DFT results

* trigonal Ge3Si in #156, P atom occupying a Si lattice site (PSi) (site 2 of 2), 12.5% P: r²SCAN (remark: doubtful) cell spin magnetic moment 0.213 Bohr magnetons, maximum local spin moment 0.015 Bohr magnetons